Computed values

Within DFT-r2SCAN, VW4Al (C2/m) is found to have a reflectivity (450 nm) of 53 %, a reflectivity (550 nm) of 54 %, a reflectivity (633 nm) of 56 % and a reflectivity (650 nm) of 56 %.
Within DFT-r2SCAN, Mg3AgGa4 (Immm) is found to have a reflectivity (450 nm) of 77 %, a reflectivity (550 nm) of 75 %, a reflectivity (633 nm) of 78 % and a reflectivity (650 nm) of 78 %.
HfPd5Cu2 (I4/mmm) was studied in DFT-r2SCAN, where its reflectivity (450 nm) equals 61 %, its reflectivity (550 nm) equals 61 %, its reflectivity (633 nm) equals 59 % and its reflectivity (650 nm) equals 60 %.
Within DFT-r2SCAN, BaRhPt (Imma) is found to have a reflectivity (450 nm) of 45 %, a reflectivity (550 nm) of 53 %, a reflectivity (633 nm) of 59 % and a reflectivity (650 nm) of 60 %.